Calculated properties

| Crystal | Case | Theory | Remark | d_min(Al–O) [Å] | Longest Al–O bond length [Å] |
|---|---|---|---|---|---|
| hydroxyl-covered α-Al2O3(0001) bearing 5.1 bridging and 5.1 terminal OH per nm² | surface Al atom (bonded to 5 O; 1.6 Å below the adsorbate-free surface's top heavy atom) beside reacted BCl3 (split into BCl2 (on O) and Cl (on Al)), at a coverage of 0.73/nm² | r2SCAN+rVV10 | other products may be lower | 1.75 | 2.04 |